Calculated properties

With optB88-vdW//r2SCAN+rVV10, we obtain for the reaction MoH(C5H5)2* + H2 → MoH2(C5H5)2* + H* (with that H on an atom that held the fragment) on amorphous HfO2 with 6.7 OH per nm² after the reaction O-H* + MoCp2H2 → O-MoH(C5H5)2* + H2 (1.19 nm² of surface per supercell) (remark: not checked against measurements; a product has no bond to the surface, and might desorb; one patch of a glass that a learned potential made; other bonds change too) a reaction energy before product desorption, relative to the separated reactants of -0.88 eV.
Calculations on the reaction O-[C3H9Si]* + Si(OH)(OtBu)3 → O-Si(OtBu)3* + [C3H9Si]OH (Si(OH)(OtBu)3 = tris(tert-butoxy)(hydroxy)silane) at a full inhibitor layer of (dimethylamino)trimethylsilane (bound by SiMe3(NMe2) + H* → SiC3H9* + C2H7N; 0.7 per nm²) on methyl-functionalized amorphous SiO2 (model of SiOCH) with 2.8 Si-CH3/nm² and 1.4 OH/nm² (1.45 nm² of surface per supercell) with ωB97M-V//r2SCAN+rVV10 (remark: not checked against measurements; one patch of a glass that a learned potential made; the slab may have a lower form) yield a reaction energy before product desorption, relative to the separated reactants of -0.95 eV and a ΔEr for non-interacting reactants going to non-interacting products of -0.36 eV.
With rev-vdW-DF2//r2SCAN+rVV10, we obtain for the reaction O-H* + Ru(dmbd)(CO)3 → O-Ru(CO)3(dmbd·H)* (Ru(dmbd)(CO)3 = tricarbonyl(2,3-dimethylbutadiene)ruthenium) on TiN(111), with a full layer of O in the places of the next N, and H on one O in three (0.93 nm² cell) (remark: not checked against measurements) a reaction energy before product desorption, relative to the separated reactants of -0.01 eV.
Calculations on the reaction SiH3(NSi2H6) → SiH3* + NSi2H6* at a full inhibitor layer of aniline (bound by aniline → C6H6N* + ½ H2; 5.4 per nm²), less one molecule per cell, on bare Cu(111) surface (1.48 nm² of surface per supercell) with optB88-vdW//r2SCAN+rVV10 (remark: not checked against measurements; includes a rearrangement of the surface; other bonds change too; the inhibitors move aside, over an unknown barrier) yield a reaction energy before product desorption, relative to the separated reactants of 0.52 eV.
Calculations on the reaction NiCp2 → Ni(C5H5)* + C5H5* (NiCp2 = bis(cyclopentadienyl)nickel) at a full inhibitor layer of aniline (bound by aniline → C6H6N* + ½ H2; 1.9 per nm²), less one molecule per cell, on bare Ru(0001) surface (1.57 nm² of surface per supercell) with rev-vdW-DF2//r2SCAN+rVV10 (remark: not checked against measurements) yield a reaction energy before product desorption, relative to the separated reactants of -4.06 eV.